Calculated properties

| crystal | system | theory | remark | result |
|---|---|---|---|---|
| a-In-Ga-O (cation ratio In:Ga = 1:1) | O atom (bonded to 3 Ga; 3.86 Å from the defect) at an O vacancy holding one H (charge -1; as H on metal; the missing O was bonded to 3 In and 1 Ga; nearest metals Ga at 1.5 Å, In at 2.4 Å, In at 2.4 Å, In at 2.5 Å and Ga at 3.6 Å) | LAK on r2SCAN geometries | such values missed their lab check; a learned potential made the glass; it may ionize in a larger cell; metals trap two of the electrons, and in HSE06 such forms are almost never as stable as charge +1 | ¹⁷O C_Q 5.38 MHz |
| amorphous In-Ga-Zn oxide (In:Ga:Zn = 10:1:1) | O atom (bonded to 3 In and 1 Zn; 3.26 Å from the defect) at an O vacancy holding one H (charge -1; as H on metal; the missing O was bonded to 2 In and 1 Ga; nearest metals In at 1.6 Å, In at 2.1 Å, Ga at 2.4 Å, Zn at 3.6 Å and In at 3.9 Å) | HSE06 on r2SCAN geometries | such values missed their lab check; a learned potential made the glass; it may ionize in a larger cell; metals trap two of the electrons, and in HSE06 such forms are almost never as stable as charge +1 | ¹⁷O C_Q 2.13 MHz |
| amorphous InGaZnO_x (In/Ga/Zn molar ratio 3/2/1) | O atom (bonded to 3 In; 3.10 Å from the defect) at an O vacancy with one H 2.8 Å away (charge -1; as H on metal; the missing O was bonded to 4 In; the metals nearest to the vacant site are In at 1.7 Å, In at 2.0 Å, In at 2.2 Å, In at 2.4 Å and Ga at 3.4 Å) | DFT-r2SCAN | such values missed their lab check; a learned potential made the glass; it may ionize in a larger cell; metals trap two of the electrons, and in HSE06 such forms are almost never as stable as charge +1; the sign means little, as η is near 1 | ¹⁷O C_Q 5.25 MHz; asymmetry parameter η of the electric field gradient tensor 0.98 |
| InGaZnO4 in the amorphous phase | O atom (bonded to 3 In; 3.28 Å from the defect) at an O vacancy with one H 2.2 Å away (charge -1; as H on metal; the missing O was bonded to 1 In, 1 Ga and 1 Zn; the metals nearest to the vacant site are In at 1.6 Å, Ga at 1.7 Å, Zn at 2.5 Å, Zn at 2.7 Å and Ga at 3.7 Å) | HSE06 on r2SCAN geometries | such values missed their lab check; a learned potential made the glass; metals trap two of the electrons, and in HSE06 such forms are almost never as stable as charge +1 | ¹⁷O C_Q 5.85 MHz |
| amorphous InGaZnO_x (In/Ga/Zn molar ratio 1/4/1) | O atom (bonded to 2 Ga and 1 Zn at 1.86 to 2.00 Å), defect-free, melt-quenched sample 6 | LAK on r2SCAN geometries | such values missed their lab check; a learned potential made the glass | ¹⁷O C_Q 4.57 MHz |
| a-In-Zn-O (cation ratio In:Zn = 1:3) | O atom (of a hydroxyl; neighbours Zn at 2.04 Å (which has 4 O), Zn at 2.14 Å (5 O), In at 2.21 Å (6 O); H at 1.015 Å; 1.01 Å from the defect) at interstitial H (charge -1; as a hydroxyl; nearest metals Zn at 2.3 Å, Zn at 2.5 Å, Zn at 2.7 Å, In at 2.7 Å and In at 2.7 Å) | HSE06 on r2SCAN geometries | such values missed their lab check; a learned potential made the glass; it may ionize in a larger cell; metals trap two of the electrons, and in HSE06 such forms are almost never as stable as charge +1 | ¹⁷O C_Q -2.94 MHz; asymmetry parameter η of the electric field gradient tensor 0.52 |
| amorphous InGaZnO_x (In/Ga/Zn molar ratio 2/1/1) | O atom (bonded to 2 In, 1 Ga and 1 Zn; 3.88 Å from the defect) at interstitial H (charge -1; as H on metal; nearest metals In at 1.8 Å, Ga at 1.9 Å, Ga at 2.7 Å, Ga at 3.2 Å and In at 3.2 Å) | HSE06 on r2SCAN geometries | such values missed their lab check; a learned potential made the glass; the structure isn't a minimum in HSE06; usually not the lowest form at this charge; includes a lasting rearrangement of the glass | ¹⁷O C_Q 2.56 MHz |
| a-In-Zn-O (cation ratio In:Zn = 2:1) | O atom (bonded to 2 In and 1 Zn; 3.17 Å from the defect) at interstitial H (charge -1; as H on metal; nearest metals Zn at 1.7 Å, In at 2.1 Å, In at 3.0 Å, Zn at 3.3 Å and In at 3.9 Å) | HSE06 on r2SCAN geometries | such values missed their lab check; a learned potential made the glass; usually not the lowest form at this charge | ¹⁷O C_Q 5.78 MHz |
| a-Ga-Zn-O (cation ratio Ga:Zn = 1:5) | O atom (bonded to 1 Ga and 3 Zn; 2.55 Å from the defect) (the lower in coupling of 2 such) at an O vacancy with one H 2.4 Å away (charge -1; as H on metal; the missing O was bonded to 4 Zn; the metals nearest to the vacant site are Zn at 1.6 Å, Zn at 1.6 Å, Zn at 1.8 Å, Zn at 2.3 Å and Zn at 3.2 Å) | HSE06 on r2SCAN geometries | such values missed their lab check; a learned potential made the glass; the structure isn't a minimum in HSE06; it may ionize in a larger cell; metals trap two of the electrons, and in HSE06 such forms are almost never as stable as charge +1 | ¹⁷O C_Q 2.80 MHz |
| amorphous InGaZnO_x (In/Ga/Zn molar ratio 4/1/1) | O atom (bonded to 1 In, 1 Ga and 1 Zn; 3.58 Å from the defect) at an O vacancy holding one H (charge +1; as H on metal; the missing O was bonded to 2 In, 1 Ga and 1 Zn; nearest metals Ga at 1.9 Å, In at 2.3 Å, Zn at 2.5 Å, In at 2.7 Å and In at 3.9 Å) | DFT-r2SCAN | such values missed their lab check; a learned potential made the glass | ¹⁷O C_Q 4.84 MHz; asymmetry parameter η of the electric field gradient tensor 0.69 |
| a-Ga-Zn-O (cation ratio Ga:Zn = 1:1) | O atom (bonded to 1 Ga and 2 Zn; 3.11 Å from the defect) at an O vacancy with one H 4.0 Å away (charge -1; as H on metal; the missing O was bonded to 2 Ga and 2 Zn; the metals nearest to the vacant site are Ga at 1.3 Å, Zn at 1.8 Å, Zn at 2.1 Å, Zn at 3.2 Å and Zn at 3.4 Å) | HSE06 on r2SCAN geometries | such values missed their lab check; a learned potential made the glass; metals trap two of the electrons | ¹⁷O C_Q 4.81 MHz |
| a-In-Ga-O (cation ratio In:Ga = 2:1) | O atom (bonded to 3 In and 1 Ga; 3.63 Å from the defect) at interstitial H (charge -1; as H on metal; nearest metals In at 1.9 Å, In at 2.0 Å, In at 2.3 Å, Ga at 3.2 Å and In at 3.3 Å) | DFT-r2SCAN | such values missed their lab check; a learned potential made the glass; usually not the lowest form at this charge | ¹⁷O C_Q 2.27 MHz; asymmetry parameter η of the electric field gradient tensor 0.82 |
| a-Ga-Zn-O (cation ratio Ga:Zn = 1:2) | O atom (bonded to 1 Ga and 3 Zn; 3.21 Å from the defect) at an O vacancy holding one H (charge +1; as H on metal; the missing O was bonded to 1 Ga and 2 Zn; nearest metals Ga at 1.7 Å, Zn at 1.9 Å, Zn at 3.3 Å, Zn at 3.3 Å and Ga at 3.3 Å) | LAK on r2SCAN geometries | such values missed their lab check; a learned potential made the glass; the sign means little, as η is near 1 | ¹⁷O C_Q 2.69 MHz |
| a-In-Ga-O (cation ratio In:Ga = 1:2) | O atom (bonded to 1 In and 2 Ga; 2.50 Å from the defect) at an O vacancy (charge +2; the missing O was bonded to 3 Ga; nearest metals Ga at 1.8 Å, Ga at 2.1 Å, Ga at 2.8 Å, In at 3.1 Å and Ga at 3.5 Å) | DFT-r2SCAN | such values missed their lab check; a learned potential made the glass | ¹⁷O C_Q 3.69 MHz; asymmetry parameter η of the electric field gradient tensor 0.24 |
| a-In-Ga-O (cation ratio In:Ga = 1:5) | O atom (bonded to 1 In and 2 Ga; 2.44 Å from the defect) at interstitial H (charge -1; as H on metal; nearest metals Ga at 1.7 Å, Ga at 1.8 Å, Ga at 2.7 Å, Ga at 3.2 Å and Ga at 3.2 Å) | LAK on r2SCAN geometries | such values missed their lab check; a learned potential made the glass; usually not the lowest form at this charge | ¹⁷O C_Q 5.28 MHz |
| In2O3 in the amorphous phase | O atom (bonded to 4 In; 2.94 Å from the defect) at an O vacancy holding one H (charge +1; as H on metal; the missing O was bonded to 4 In; nearest metals In at 1.9 Å, In at 2.2 Å, In at 2.2 Å, In at 2.7 Å and In at 3.4 Å) | LAK on r2SCAN geometries | such values missed their lab check; a learned potential made the glass | ¹⁷O C_Q -1.12 MHz |